Calculated properties

a-(SiO₂)₀.₅₉₉(Al₂O₃)₀.₁₉₈(SrO)₀.₂₀₄ was studied in r2SCAN+rVV10 (remark: a learned potential made the glass), where its density equals 2.840 g/cm³, its Young's modulus equals 75.2 GPa, its mean coordination of the cations equals 4.51, its mean bond length equals 1.919 Å and its formation energy equals -3.13 eV/atom. a-Ge₁₂Sb₁₉Se₆₉ (at.%) was studied in a learned potential, where its density equals 4.626 g/cm³ and its number density equals 32.27 atoms/nm³.